Compound, Symmetry, System, Theory, Remark, Result
a-Al₂O₃ with an OH site density of 7.2 sites/nm², -, "reaction SiPh(OMe)3 → SiPh(OMe)2* + OMe* (SiPh(OMe)3 = trimethoxy(phenyl)silane), 10 Pa gas pressure, 2.22 nm² cell", transition-state theory on optB88-vdW//r2SCAN+rVV10, r2SCAN+rVV10 missed its lab check on sticking probabilities; one patch of a glass that a learned potential made; the slab has a lower form; with estimated vibrations, "log10 of the first-order rate constant for reaction of the adsorbed species, in s⁻¹, at 250 °C 1.2"
bulk YF₃ crystal, Pnma, etch reaction YF3(s) + Hhfac(g) → YF2(hfac)(g) + HF(g), rev-vdW-DF2//r2SCAN+rVV10, only r2SCAN+rVV10 has a lab check's verdict, overall reaction energy per atom removed 3.39 eV
the gas-phase reaction Be(OMe)2 → BeH(OMe) + HCHO, -, -, r2SCAN-D4//PBE0-D3(BJ), not checked against measurements; the saddle lies below the separated products, "ΔH‡ (298 K), one step 215.2 kJ mol⁻¹"
SiBr2I adsorbed on Si-terminated ZrSi2(021) (axes c < a < b), -, -, RPBE//rev-vdW-DF2, the same calculation in rev-vdW-DF2 missed its lab check, "energy of formation from HBr(g), SiH₄(g), HI(g) and H₂(g) -2.14 eV"
amorphous SiO2 with 4.1 OH per nm², -, "etch step (*O)3SiF + CF4(g) → (*O)2SiF2 + *OCF3 (CF4 breaking the Si-O back bond), at the Si that starts bonded to F at 1.56, O at 1.61, O at 1.62 and O at 1.63 Å, whose 1.63 Å bond breaks, 1.45 nm² cell", r2SCAN+rVV10, "one patch of a glass that a learned potential made; one site of one small amorphous model; the surface is metastable, as it has a lower form", "calculated pre-reaction bandgap of the thin slab with surface states 6.16 eV; calculated electronic gap of the thin slab model at the TS geometry, counting surface states 1.86 eV; calculated electronic gap of the thin slab model with surface-bound products, counting surface states 6.22 eV"
amorphous InGaZnO4, -, "O atom (bonded to 1 Ga and 3 Zn; 3.52 Å from the defect) at interstitial H (charge -1; as H on metal; nearest metals Zn at 1.7 Å, In at 1.9 Å, Zn at 2.4 Å, In at 3.1 Å and Ga at 3.5 Å)", HSE06 on r2SCAN geometries, such values missed their lab check; a learned potential made the glass; usually not the lowest form at this charge, oxygen-17 quadrupolar coupling C_Q 2.13 MHz
gaseous TiI3, -, -, PBE0-D3(BJ), -, "bond length between the central Ti atom and the ligand I atom 2.551 Å; IAO partial charge of the central Ti atom 0.97 e; Q_Bader(Ti), central atom 1.57 e"
interstitial Pb in amorphous Al₂O₃, -, "charge state q = +2, electron chemical potential at midgap, average over the cells' most stable sites", PBEsol on r2SCAN geometries, not checked against measurements; a learned potential made the glass; the glass settled further in some cells; this method may prefer other sites, solution energy with respect to elemental bulk Pb 1.70 eV; solution energy relative to an isolated Pb atom -1.64 eV
bare Co(0001), -, "reaction [C2H5O]* + Hf(NMe2)4 → NMe2* + [C2H5O]Hf(NMe2)3 (Hf(NMe2)4 = tetrakis(dimethylamido)hafnium) at a full inhibitor layer of ethanol (bound by EtOH → C2H5O* + ½ H2; 5.4 per nm²), 1.47 nm² cell, gas at 10 Pa", transition-state theory on optB88-vdW//r2SCAN+rVV10, not checked against measurements; an unconfirmed saddle; with estimated vibrations, "log10 of the first-order rate constant for reaction of the adsorbed species, in s⁻¹, at 250 °C -11.8"
pair of neutral N and Sr atoms in vacuum, -, "lowest electronic state found, relative to the separated-atom limit", scalar-relativistic LDA, not checked against measurements, energy relative to the separated atoms at R = 1.6 Å -0.766 eV; energy relative to the separated atoms at R = 1.8 Å -2.199 eV; energy relative to the separated atoms at R = 2 Å -2.345 eV
the aqueous cleavage of the Si-N bond of Si(NHSiH3)2(NH2)-NHSiH3 (a cluster model of silicon nitride) by HF with H3O⁺, -, "3 further explicit waters, etchant at 1 mol/L, its parts already together, associative path", ωB97M-V/SMD//B3LYP-D4, "this method missed its lab check; the change with temperature is unreliable; probably overstates the barrier, as another protonated group would leave first; ωB97M-V's Si-N barriers are far below those from measured etch rates", "effective activation Gibbs energy at 80 °C (maximum rise above the lowest preceding minimum, reactants included) 30.6 kJ mol⁻¹; log10(k_Eyring/s⁻¹) per bond at 80 °C with 1 mol/L pre-associated etchant 8.3"
gaseous GeFCl, -, name: chlorofluorogermylene, ωB97M-V//ωB97X-D3(BJ), -, IE_v 11.00 eV
otherwise H-saturated 4H-SiC(0001), -, "reaction SiH2Cl2(g) → SiHCl2* + H* (dissociative adsorption) at two neighbouring top atoms (bare Si and bare Si), surface cell area 0.98 nm²", r2SCAN+rVV10, its electronic state is in doubt, "zero-point vibrational contribution to the energy of reaction, with the separated reactants as the zero of energy and the product as the final state 0.05 eV"
TS1 structure for attack of HBr on Ga(OH)₂(H₂O)-PH₂ (a molecular model of GaP) leading to Ga–P cleavage in water, -, "3 further explicit waters, etchant at 1 mol/L, its parts already together, a path on which the metal first binds the new group; at this point: Ga-Br forms", ωB97M-V/SMD//B3LYP-D4, -, Ga-P WBO (bond to leaving group) 0.99; intrinsic atomic orbital (IAO) charge on the Ga center 1.03 e; IAO charge q(P) of the leaving atom -0.17 e; Wiberg bond index of the forming Ga–Br bond 0.21
Mg-doped wurtzite BeO with Mg on 16.7% of cation sites, -, "stress-free, Be₄₀Mg₈O₄₈ SQS supercell, one configuration", PBEsol, not checked against measurements, electromechanical coupling factor kt² 4.0 %
rocksalt (RS) Al₀.₆₇Sc₀.₃₃N supercell with substitutional doping of 8.33 Mg per 100 cations and 8.33 O per 100 anions, -, "stress-free, Al₂₈Sc₁₆Mg₄N₄₄O₄ SQS supercell, one configuration", r2SCAN, not checked against measurements, a-axis lattice parameter 4.236 Å